Computed values

amorphous gallium-zinc oxide (5:1 Ga:Zn), Ga atom (bonded to 4 O; to 6 O without the defect; 2.53 Å from the defect) at interstitial H (charge -1; as a hydroxyl; nearest metals Ga at 2.5 Å, Ga at 2.5 Å, Ga at 2.5 Å, Zn at 2.6 Å and Ga at 3.2 Å) / DFT (r2SCAN) (remark: not checked against measurements; a learned potential made the glass; metals trap two of the electrons; without the cell's charged background, about 0.2 eV higher per unit of positive charge; with the core hole its sign may differ) / ΔE_B(Ga 1s, initial state) with respect to the pristine-film Ga average: 0.45 eV / initial-state contribution to the Ga 1s binding energy shift, referenced to the same atom with no defect present: 0.18 eV
amorphous Ga2O3 (a-Ga2O3), Ga atom (neighbours O at 1.88, 1.88, 2.04 and 2.05 Å; H at 1.55 Å; nearest metal Ga at 2.89 Å; 1.55 Å from the defect) at an O vacancy holding one H (charge -1; as H on metal; the missing O was bonded to 3 Ga; nearest metals Ga at 1.5 Å, Ga at 1.8 Å, Ga at 2.2 Å, Ga at 3.3 Å and Ga at 3.4 Å) / DFT (r2SCAN) (remark: not checked against measurements; a learned potential made the glass; metals trap two of the electrons; without the cell's charged background, about 0.2 eV higher per unit of positive charge; with the core hole its sign may differ) / ΔE_B(Ga 1s, initial state) with respect to the pristine-film Ga average: -0.20 eV / initial-state contribution to the Ga 1s binding energy shift, referenced to the same atom with no defect present: -0.23 eV